Compound; Symmetry; Case; Method; Energy of formation [eV/atom]
K2CoSe2; Ibam; FM ordering; DFT-PBEsol; -0.70